Calculated properties

Formula & Symmetry & Theory & Remark & Excess enthalpy over a mechanical mixture of Amm2 Pb$_2$HfTiO$_6$ and Amm2 Pb$_2$HfSnO$_6$ [meV per atom] \\
\hline
Pb$_4$Hf$_2$TiSnO$_{12}$ & No. 44 & B3LYP & doubtful: it includes the strain energy of another functional's geometry & -0.306 \\